With r2SCAN with the gap of HSE06, with independent particles, we obtain for TiSn(BO3)2 (space group R-3) a largest principal refractive index in the long-wavelength limit of 2.21 and an oscillator energy in the single-oscillator model of refractive index dispersion of 6.3 eV.

Calculations on La3BiO7 (space group Cmcm) with r2SCAN with the gap of HSE06, with independent particles yield a largest principal refractive index in the long-wavelength limit of 2.07 and an oscillator energy in the single-oscillator model of refractive index dispersion of 8.0 eV.

Calculations on koechlinite (Bi2MoO6) with r2SCAN with the gap of HSE06, with independent particles yield a largest principal refractive index in the long-wavelength limit of 2.43 and an oscillator energy in the single-oscillator model of refractive index dispersion of 6.7 eV.

With r2SCAN with the gap of HSE06, with independent particles, we obtain for Pb2ZrTiO6 (space group R3) a largest principal refractive index in the long-wavelength limit of 2.41 and an oscillator energy in the single-oscillator model of refractive index dispersion of 7.1 eV.

With r2SCAN+rVV10 with the gap of HSE06, with independent particles, we obtain for Cu2In2TeS3 (space group C2, no. 5) a largest principal refractive index in the long-wavelength limit of 2.93 and an oscillator energy in the single-oscillator model of refractive index dispersion of 3.3 eV.

Calculations on BaAg2Te2 (space group Pnma, no. 62) with r2SCAN with the gap of HSE06, with independent particles yield a largest principal refractive index in the long-wavelength limit of 3.02 and an oscillator energy in the single-oscillator model of refractive index dispersion of 3.7 eV.

With r2SCAN with the gap of HSE06, with independent particles, we obtain for PbSi3O8 (space group P3221, no. 154) a largest principal refractive index in the long-wavelength limit of 1.66 and an oscillator energy in the single-oscillator model of refractive index dispersion of 9.1 eV.

Calculations on Zn8TeSe7 (space group F-43m, no. 216) with r2SCAN with the gap of HSE06, with independent particles yield a largest principal refractive index in the long-wavelength limit of 2.50 and an oscillator energy in the single-oscillator model of refractive index dispersion of 5.6 eV.

Calculations on GeSi7 (space group P-43m, no. 215) with r2SCAN with the gap of HSE06, with independent particles yield a largest principal refractive index in the long-wavelength limit of 3.36 and an oscillator energy in the single-oscillator model of refractive index dispersion of 4.4 eV.

With r2SCAN with the gap of HSE06, with independent particles, we obtain for In3TaO7 (space group P-1, no. 2) a largest principal refractive index in the long-wavelength limit of 2.14 and an oscillator energy in the single-oscillator model of refractive index dispersion of 8.0 eV.

Calculations on MgCdZn2Te4 (space group I-4, no. 82) with r2SCAN with the gap of HSE06, with independent particles yield a largest principal refractive index in the long-wavelength limit of 2.59 and an oscillator energy in the single-oscillator model of refractive index dispersion of 4.9 eV.

With r2SCAN with the gap of HSE06, with independent particles, we obtain for Ba3GeO4 (space group Pmn21, no. 31) a largest principal refractive index in the long-wavelength limit of 2.09 and an oscillator energy in the single-oscillator model of refractive index dispersion of 6.2 eV.